r2SCAN predicts that substitutional Ni on the Al sublattice at the (211) twin boundary in θ-CuAl₂ (solute swapped for an Al atom 0.9 Å from the plane of the boundary, one per 0.74 nm² of boundary area) (remark: not checked against measurements) has an impurity segregation energy with respect to a substitutional lattice site in bulk CuAl₂ (negative if bound) of -0.62 eV.